Simulation summary

An O atom (neighbours Zn at 1.95 Å (which has 4 O), Zn at 1.99 Å (5 O), Zn at 2.07 Å (4 O), In at 2.08 Å (5 O)) in glassy InGaZnO4 (quenched sample no. 5, free of defects, convolved with a 1 eV broadening function, energies calibrated on the observed peak of ZnO) was studied in LAK with a full core hole on r²SCAN geometries (remark: such values missed their lab check; a learned potential made the glass), where its O K-edge absorption onset at a cross section of 0.25 Mb equals 531.79 eV, its center of gravity of the O K-edge absorption from 528 to 548 eV equals 538.53 eV, its O K-edge XANES peak energy (peak 1 of 3) equals 534.4 eV, its O K-edge absorption peak energy (2nd of 3 peaks) equals 537.9 eV and its O K-edge absorption peak energy (3rd of 3 peaks) equals 542.0 eV. the gas-phase dissociative ionization e⁻ + AlH(nPr) → AlH⁺ + nPr + 2 e⁻ was studied in PBE0-D3(BJ)//ωB97X-D3(BJ) (remark: not checked against measurements), where its thermodynamic threshold energy at 0 K equals 9.97 eV. the gas-phase reaction Ni(iPr-dad)2 → Ni(iPr-dad) + iPr-dad (iPr-dad: 1,4-diisopropyl-1,4-diazabutadiene) was studied in r²SCAN-D4//PBE0-D3(BJ) (remark: not checked against measurements; a ground state's spin is unsure), where its ΔH_rxn at 298 K equals 286.6 kJ/mol. Within r²SCAN+rVV10, polar orthorhombic (Pca21) Hf0.5Zr0.5O2 with Ce on 6.25% of the cation sites ((001) film at -1% biaxial strain, one quasi-random Hf15Zr15Ce2O64 cell, uniform polarization reversal with oxygen crossing the cation planes, through Pbcm) is found to have a volume per cation site at the transition state of 33.00 Å^3 and a theoretical E_g (at the transition state) of 2.3 eV. The reaction [C4H10O3P]* + Mo(cht)(CO)3 → [C4H10O3P]Mo(cht)(CO)2* + CO (Mo(cht)(CO)3 = tricarbonyl(cycloheptatriene)molybdenum) at a full inhibitor layer of butylphosphonic acid (bound by BuPO3H2 + OH* → PC4H10O3* + H2O; 3.4 per nm²) on amorphous SiO2 with 4.1 OH per nm² (1.45 nm² cell) was studied in HSE06-D3(BJ)//r²SCAN+rVV10 (remark: not checked against measurements; a spectator ligand has slipped on or left its metal; an unconfirmed saddle; one patch of a glass that a learned potential made; the slab has a lower form), where its energy of the transition state with respect to the separated reactants equals 1.06 eV and its E_a from the adsorbed state equals 1.84 eV. Cd in hcp Ti at the symmetric tilt grain boundary with boundary plane (11-21) and rotation axis [1-100] (area per solute atom of 0.74 nm²) was studied in RPBE (remark: the same calculation in r2SCAN missed its lab check), where its min E_seg vs. substitutional solute in bulk Ti (E_seg < 0: segregation favored) equals -0.20 eV. Within PBE0-D3(BJ)/SMD//B3LYP-D4 with no outer waters, the aqueous conversion of [Ti(C6H8N3O2)(OH)3] (distorted octahedral, singlet, ligand bound by 1 amine N, 1 carboxyl O and 1 ring N, protonated at ring N) to [Ti(C6H8N3O2)(OH)3(H2O)] (octahedral, singlet, ligand bound by 1 amine N and 1 carboxyl O, protonated at ring N) (balanced by liquid water; ligand, in any protonation state: L-histidinate) (remark: not checked against measurements) is found to have a standard Gibbs free energy change at 25 °C of 21.8 kJ/mol. CO on 4H-SiC(0001) terminated by one OH group per surface Si atom (coverage 1.02 × 10¹⁴ cm⁻², molecular state) was studied in r²SCAN+rVV10 (remark: an idealized termination), where its substrate deformation energy E_def,sub equals 0.01 eV, its adsorbate distortion energy equals 0.00 eV, its interaction energy of the strained adsorbate and surface in the distortion/interaction analysis equals -0.15 eV, its adsorption energy contribution from nonlocal vdW correlation equals -0.09 eV, its change in zero-point energy upon adsorption equals 0.02 eV and its largest harmonic wavenumber of the adsorbed species equals 2190 cm⁻¹. One impact of a neutral 35 eV Ar atom on bare W(110) surface (incident perpendicular to a 0 K slab, targeted 0.1 Å from the uppermost W atom, undeflected path passing 0.10 Å from a top W atom and 1.48 Å from one 2.1 Å below the top) was studied in r²SCAN molecular dynamics (remark: not checked against measurements; one trajectory, not a mean), where its final number of broken substrate bonds equals 0.00. Mn adatom on free-standing 1L 1H-MoTe2 with one top-face Te atom exchanged for O (at its energetically most favourable site) was studied in r²SCAN+rVV10, where its nearest-neighbour Mn–Te distance equals 2.64 angstrom. Within ωB97M-V//ωB97X-D3(BJ), the gas-phase dissociation Ru(CO)2(PF3)⁻ → Ru(CO)(PF3)⁻ + CO (remark: not checked against measurements) is found to have an energy change on dissociation at 0 K of 1.89 eV. gaseous Co(acac) (name: (acetylacetonato)cobalt) was studied in CCSD(T)//ωB97X-D3(BJ) (remark: not checked against measurements), where its first vertical ionization energy equals 6.72 eV, its IE_ad equals 6.52 eV, its VEA equals 0.38 eV and its adiabatic electron affinity EA_ad equals 0.46 eV.